- ZnTa2O6 [P-31m, trigonal]: r2SCAN ΔHf -2.7 eV per atom
- LaRh2Ge2 [I4/mmm]: r2SCAN volume 19 Å^3/atom
- ScPd2Pb [Fm-3m], (110) surface: r²SCAN+rVV10 surface energy 1.3 J m-2
- CaBeZnAs2 [P-3m1, trigonal]: r²SCAN+rVV10 ΔHf -0.8 eV per atom
- CaAlSi [P63/mmc, hexagonal]: r2SCAN ρ_calc 2.35 g/cm3, energy relative to competing phases 18 meV atom⁻¹, cohesive energy per atom 3.87 eV per atom, total density of states (TDOS) at EF 0.34 per eV per atom
- RbLiZnO2 [C2/c, monoclinic]: r2SCAN volume 14 Å^3/atom
- orthorhombic CsPbBr3 [Pnma, orthorhombic]: HSE06 calculated energy gap 2.6 eV
- RbBeVO4 [F-43m, cubic]: r2SCAN ρ_calc 3.10 g/cm3, energy relative to competing phases -15 meV atom⁻¹, cohesive energy per atom 5.62 eV per atom